According to DFT-r2SCAN, a Zn atom (bonded to 4 O; 3.97 Å from the defect) at interstitial H (charge -1; as H on metal; nearest metals Zn at 1.6 Å, Zn at 1.7 Å, Zn at 2.4 Å, Zn at 2.5 Å and In at 3.1 Å) in non-crystalline In-Zn oxide of metal composition In:Zn = 1:5 (remark: such values missed their lab check; a learned potential made the glass; usually not the lowest form at this charge; the sign means little, as η is near 1) has a ⁶⁷Zn quadrupolar coupling constant C_Q of -25.3 MHz and an EFG asymmetry parameter η of 0.90. According to r²SCAN with semicore states, a Zn atom (bonded to 4 O at 1.90 to 2.08 Å) in non-crystalline Ga-Zn oxide of metal composition Ga:Zn = 1:2 (defect-free, quenched sample 6) (remark: such values missed their lab check; a learned potential made the glass) has a ⁶⁷Zn quadrupolar coupling constant C_Q of 23.8 MHz.